Simulation summary

a-SiO2 surface at a coverage of 4.1 OH/nm², band of the N-C stretch of CH3 bonded to N (mixed with the N-C stretch of CH2 bonded to C and N; skeletal bend at Hf bonded to three N and O; the highest in wavenumber of 3 such; one mode per cell) at the reacting site after the step O-H* + Hf(NEtMe)4 → O-Hf(NEtMe)3* + HNEtMe, cell area 1.5 nm² by r2SCAN+rVV10 (remark: such values missed their lab check in r2SCAN+rVV10; one small patch, and a learned potential made the glass; the product may have lower forms) → harmonic wavenumber 1177 1/cm
Si (silicon), complex of a substitutional germanium atom and hydrogen in an interstitial position, charge +1, nearly C3v symmetry, local vibrational mode: the only one, an asymmetric Si-H-Ge stretch by r2SCAN meta-GGA (remark: the structure may be metastable in r2SCAN; rough, as the stretch pulls hard on its neighbours) → harmonic wavenumber 2115 1/cm, harmonic vibrational frequency (64-site supercell, single k-point) 2119 1/cm, wavenumber ν̃ in the harmonic approximation for ²H on the defect's H site 1504 1/cm
β-Si3N4(0001) with 6.0 NH2 and 6.0 NH per nm², band of the rock of CH3 bonded to N (the 2nd highest in wavenumber of 4 such; one mode per cell) at the reacting site after the step N-H* + SiMe2(NMe2)2 → N-SiMe2(NMe2)* + HNMe2, 1.5 nm² cell by rev-vdW-DF2 (remark: such values missed their lab check in r2SCAN+rVV10; the product may have lower forms) → harmonic wavenumber 1130 1/cm